Simulation summary

The (11-20) surface of CdInAsS (R3m) (8.5 Å film) was studied in r²SCAN+SOC, where its ionisation energy equals 5.64 eV.

Within HSE12s, the (11-20) face of barium zirconium phosphide BaZrP2 (R-3m, No. 166) (7.8 Å slab) (remark: doubtful: this k-mesh is coarse for a metal) is found to have an ionisation energy of 3.62 eV.